Formula & Symmetry & System & Theory & Remark & Result \\
\hline
water attack on cluster-modeled HfO₂ (Hf(OH)F₂-OHf(OH)₃) with Hf-O bond rupture in aqueous solution & - & pure-water hydrolysis, 3 explicit water molecules added & ωB97M-V/SMD//B3LYP-D4 & this method missed its lab check; the change with temperature is unreliable; the metal has fewer neighbors than in many solids, so may react far more easily than its film; the metal may hold too few waters; ωB97M-V's barriers on metals are below measured ones; forms with a further bridge, which can be much lower, were left out & ΔG‡ at 80 °C (maximum rise in G from the reactants or any prior minimum) 63.8 kJ/mol; log10 of the per-bond transition state theory rate in s⁻¹ at 80 °C in pure H2O 3.4; ΔG‡ at 160 °C (maximum rise in G from the reactants or any prior minimum) 65.4 kJ/mol; log10 of the per-bond transition state theory rate in s⁻¹ at 160 °C in pure H2O 5.1 \\
amorphous In-Ga-Zn oxide (In:Ga:Zn = 1:3:2) & - & random atom, defect-free & HSE06 ΔSCF on r2SCAN geometries & not checked against measurements; a learned potential made the glass & average Ga 2p binding energy shift of 16 sites with respect to the Ga average in the defect-free film -0.05 eV; shift in Ga 2p core-electron binding energy (ΔCEBE) from the Ga average of the film without defects, minimum of 16 sites -0.56 eV; XPS binding-energy shift of Ga 2p from the gallium average in the defect-free film (highest value among 16 sites) 0.34 eV; site-to-site variation (1σ) in the Ga 2p core-level shift across 16 sites 0.22 eV; mean Ga 2p binding energy of the 13 sites bound to 4 O minus that of all Ga atoms in the defect-free film -0.04 eV; mean Ga 2p binding energy of the 3 sites bound to 5 O minus that of all Ga atoms in the defect-free film -0.09 eV \\
perovskite BaTiO3 with 1 Ga for Ti and 1 Ta for Ti in 8 formula units & - & lowest arrangement found, stress-free, space group Cm, pseudocubic axes a ≤ b ≤ c, single domain at 0 K and fixed strain & DFT-LDA & the same calculation in r2SCAN+rVV10 missed its lab check; the cell is polar, so this may be a frozen ferroelectric's response & minimum eigenvalue of the total (electronic + ionic) dielectric tensor 53.3; median eigenvalue of the static permittivity tensor ε_s 95.5; highest principal value of the static permittivity tensor 102 \\
solid C16H41N3Si3 (SMILES CC(C)N=C(N(C(C)C)[Si](C)(C)C)N([Si](C)(C)C)[Si](C)(C)C) & - & 2 formula units per primitive cell of the P1̄ molecular crystal & r2SCAN-D4//rev-vdW-DF2 & the same calculation in rev-vdW-DF2 missed its lab check on differences between like compounds & ΔH_sub(298 K) 96.5 kJ/mol \\
HfC & Fm3̄m, #225 & Si diffusing by the vacancy mechanism, replacing carbon, with a carbon-site vacancy as its partner & RPBE on r2SCAN geometries & not checked against measurements; activation energies built on it missed their lab check & migration barrier in all three dimensions 2.81 eV; highest saddle-point energy for solute jumps, relative to the most stable solute–vacancy pair 2.79 eV \\
luzonite Ga₀.₇₅Al₀.₂₅As & P4̄3m, #215 & Fe incorporated on the Al sublattice (Fe(Al)), ordered alloy & r2SCAN meta-GGA & - & number of unpaired electrons in the 0 charge state 5; number of unpaired electrons in the -1 charge state 4; Fe local moment for q = 0 (PAW sphere) 3.60 μB; Fe local moment for q = -1 (PAW sphere) 3.28 μB \\
Al2O3 on GaN(0001) & - & Ga atom (bonded to 4 N at 1.91 to 2.05 Å; 3.2 Å from the defect's centre; 4.3 Å into the GaN from the interface at the N face (000-1) of GaN) at a Ga vacancy (charge +3; 4.2 Å into the GaN from the interface at the N face (000-1) of GaN) in a stack & PBEsol ΔSCF on HSE06 geometries & atoms' shifts narrowly missed their lab check; one small model of the interface; the glass has partly ordered; atoms move off their sites; not converged with the cell's size & Ga 2p core-level shift (CLS) from the mean binding energy inside the GaN in the absence of the defect 0.78 eV; initial-state Ga 2p CLS vs. the mean line of the defect-free GaN interior 0.84 eV \\
amorphous In-Ga-Zn-O (In:Ga:Zn = 5:1:6) & - & In atom (bonded to 5 O; 3.00 Å from the defect) at interstitial H (charge +1; as a hydroxyl; nearest metals Zn at 2.4 Å, Zn at 2.4 Å, In at 2.6 Å, Ga at 2.7 Å and In at 2.9 Å) & HSE06 on r2SCAN geometries & such values missed their lab check, which had only other elements; a learned potential made the glass & nuclear quadrupole interaction constant C_Q(¹¹⁵In) 211 MHz \\
hydroxylated bixbyite-type Y₂O₃(111) (3.1 bridging OH nm⁻²) & - & band of the bend of OH bonded to three Y (the lower in wavenumber of 2 such; one mode per cell) at the reacting site before the step O-H* + SiMe3(NMe2) → O-SiMe3* + HNMe2, 1.9 nm² surface cell & rev-vdW-DF2 & not checked against measurements & infrared intensity I_⊥ (per cell, field perpendicular to the surface plane) 1.5 km/mol \\
reactant complex of the gas-phase ligand exchange Ta(N(CH3)2)5 + AlH(CH3)2 → TaH(N(CH3)2)4 + Al(N(CH3)2)(CH3)2 & - & spin multiplicity 1 & ωB97X-D3(BJ) & - & r(Al–N) for the bond made in the reaction 1.93 Å; MBO(Al–N) for the bond formed during the reaction 0.63 \\
a free-standing (001) film of 6 cation layers cut from monoclinic (P21/c) Hf0.5Zr0.5O2 & - & Hf and Zr in alternate planes, 2×1 cell, bare, doped with 1 Be for Hf and 1 O vacancy per 53 Å² cell, dopants in the second cation layer at the face with the lower vacuum level before doping & one-shot HSE06 on r2SCAN+rVV10 orbitals and geometries & not checked against measurements; the k-mesh can miss a band edge & ionisation potential at the surface with the higher vacuum level before doping 8.88 eV; ionisation potential at the surface with the lower vacuum level before doping 8.90 eV; electron affinity at the face with the higher vacuum level before doping 3.19 eV; electron affinity at the face with the lower vacuum level before doping 3.21 eV; calculated band-gap energy (counting any surface states) 5.69 eV \\
alpha-Ge & - & substitutional Pt impurity (Pt(Ge)), at the measured lattice, charge +1, spin 1/2, about C3v symmetry, nucleus: Pt with 4 Ge at 2.41 Å, part of the defect and with the most spin & r2SCAN on HSE06 geometries & transition-metal guests' couplings missed their lab check; sensitive to the k-mesh; rough, as it's sensitive to the k-mesh; the orbital term is left out, and may be large; in a test radical the isotropic part was over 25% off the all-electron value & axial hyperfine parameter b for platinum-195 (defined by A∥ = a + 2b) 239 MHz \\
sphalerite-type ZnS(110) with a 2:1 mix of molecular and dissociated (SH + H) H₂S, totaling one molecule per surface Zn & - & gain peak (mostly the S-H stretch of weakly hydrogen-bonded SH2 bonded to Zn; the lower in wavenumber of 2 such) in the infrared difference spectrum (after less before, reacting groups only, field normal to the surface, 20 cm-1 line width) of the step S-H* + MoO2Cl2 → S-MoO2Cl* + HCl, 1.2 nm² surface cell & r2SCAN+rVV10 & the product may have lower forms & harmonic frequency 2403 cm^-1 \\
pristine (010) facet of β-phase Ga₂O₃ & - & Cl atom (in Cl2HSi; bonded to Si, and to Ga of the surface) of reacted SiHCl3 (split into Cl2HSi (on Ga and O) and Cl (on Ga)), coverage 0.73 × 10¹⁴ cm⁻² & r2SCAN ΔSCF on r2SCAN+rVV10 geometries & not checked against measurements; the surface is metastable, as it has a lower form; other products may be lower & Cl 2p3/2 binding energy minus that of Cl bonded to Si in gaseous SiHCl₃ 0.05 eV; initial-state term of ΔE_B(Cl 2p3/2) relative to Cl attached to Si in SiHCl₃ gas 1.51 eV; core-hole screening part of the Cl 2p3/2 CLS relative to Cl bonded to Si in an isolated SiHCl₃ molecule -1.46 eV \\
aminated m-HfO₂(001) surface with bridging NH₂ and bridging OH coverages of 3.8 and 3.8 nm⁻², respectively & - & Mo atom (bonded to 2 O and 2 Cl, and to O of the surface) of intact adsorbed MoO2Cl2, coverage 0.95 × 10¹⁴ cm⁻² & r2SCAN ΔSCF on r2SCAN+rVV10 geometries & not checked against measurements; the surface is metastable, as it has a lower form; less sure for a transition metal in a compound & ΔE_initial(Mo 3d5/2) relative to Mo bonded to 2 O and 2 Cl in MoO₂Cl₂(g) -1.10 eV \\
gas-phase addition W((CH3)3CN)2(N(CH3)2)2 + H2 → WH((CH3)3CNH)((CH3)3CN)(N(CH3)2)2 & - & - & ωB97X-D3(BJ) & - & entropy of activation at 298 K and 1 bar (singlet pathway, from separated reactants) -130.0 J/(mol K); ZPVE term in the enthalpy barrier for the singlet channel with respect to infinitely separated reactants 10.8 kJ/mol \\